Calculated properties

| Compound | Case | Functional | Remark | Mean initial-state ΔEB(O 1s) relative to the same atoms with no defect [eV] |
|---|---|---|---|---|
| amorphous phase of In-Ga-Zn-O with 5:1:3 cation stoichiometry | 10 O atoms (those within 4 Å of the defect) at an O vacancy (charge +2; the missing O was bonded to 2 In and 2 Zn; nearest metals In at 2.1 Å, Zn at 2.2 Å, In at 2.6 Å, Zn at 2.8 Å and In at 3.4 Å) | r²SCAN | not checked against measurements; a learned potential made the glass; without the cell's charged background, about 0.2 eV higher per unit of positive charge | 0.26 |